First-principles data

- monazite-type O4PTb: DFT-r2SCAN elastic tensor component C44 69.5 GPa, elastic tensor component C55 63.5 GPa, elastic tensor component C66 61.6 GPa, elastic tensor component C15 4.9 GPa, elastic tensor component C25 -18.5 GPa, elastic tensor component C35 -15.1 GPa